First-principles data

monoclinic C14H12N4PbS2 (1 0 0) (Pc) (H termination above half a plane of C, N, H (out of HS) and C, from the bulk band edges) was studied in r²SCAN+rVV10, where its electron affinity equals 2.81 eV.

Within HSE06, interstitial Cd in CdPdF6 (R-3) (remark: further charges may be stable) is found to have a transition level above valence band (+2/+1) of 2.30 eV, a transition level below conduction band (+2/+1) of 1.78 eV, a transition level above valence band (+1/0) of 3.42 eV and a transition level below conduction band (+1/0) of 0.66 eV.

orthorhombic FeGaO3 (1 0 0) (O (out of 3 O) termination above 2 O (out of 3 O) and Fe2Ga2O3) was studied in r²SCAN+U, where its filled surface states above valence top equals 0.56 eV, its empty surface states below conduction bottom equals 1.25 eV and its tensile surface stress averaged over directions equals 2.2 N/m.

Within r²SCAN with HSE06 band edges, interstitial S in monoclinic Na2Cu4S3 (C2/m) (in the growth environment that most promotes this defect) (remark: further charges may be stable) is found to have a formation energy with Fermi level at valence band top (charge 0) of 1.83 eV.